Calculated properties

zinc-blende ZnS (F-43m, #216) | PBE0 | calculated smallest direct gap: 4.159 eV [experiment: band gap 3.6 eV (sphalerite, at Γ)]
hexagonal ScAgO3 (P6_3cm, #185), at 2 gigapascals | PBE | volume: 12 Å³/atom
trigonal PbHg2S2Se (P3m1, #156) | PBE (remark: doubtful: the gap is so narrow that the bands may be inverted) | hole mass (harmonic mean over directions): 0.201 m_e
tetragonal cadmium indium selenide (I-42m, #121), at 4.5 gigapascals | GLLB-SC | calculated smallest direct gap: 1.533 eV [experiment: CdIn2Se4 (β) at ambient pressure: smallest direct gap 1.49 eV (300 K, absorption)]